Q: What does transition-state theory on ωB97M-V//r2SCAN+rVV10 give for the reaction C6H6O3P* + H* → PhPO3H2 at a full inhibitor layer of phenylphosphonic acid (bound by PhPO3H2 + OH* → PC6H6O3* + H2O; 3.4 per nm²) on OH-terminated amorphous SiO2 (4.1 OH nm⁻²) (supercell area of 1.45 nm²) (remark: r2SCAN+rVV10 missed its lab check on layers' densities and losses; one patch of a glass that a learned potential made; the slab has a lower form)?
A: The EA (Arrhenius) for volatile product desorption at 250 °C is 1.44 eV and the decadic logarithm of the rate constant for release of the gaseous product from the surface in s⁻¹ at 250 °C is 5.4.

Task: estimate the transition-state theory on r2SCAN+rVV10 result for the reaction Ru(tmm)(CO)3 → Ru(tmm)(CO)2* + CO* (Ru(tmm)(CO)3 = tricarbonyl(trimethylenemethane)ruthenium) at a full inhibitor layer of butanal (bound by butanal → C4H7O* + ½ H2; 4.0 per nm²), less one molecule per cell, on bare tungsten(110) (1.48 nm² surface unit cell, gas-phase pressure of 10 Pa) (remark: not checked against measurements; from a constrained structure, not a true saddle; the inhibitors move aside, over an unknown barrier; the rate leaves out the wait in a deeper state, so may be far too fast; the top may be a constrained point on the way into the layer; the top may be too high; with estimated vibrations).
Answer: log10 of the first-order pre-exponential factor for reaction of the adsorbed species in s⁻¹ at 250 °C 13.5, log10 k_fwd (k_fwd in s⁻¹, adsorbed reactant) at 250 °C 4.0, log10 of the reverse rate constant in s⁻¹ at 250 °C -13.2 and lg of the reactive collision probability at the surface at 250 °C -5.3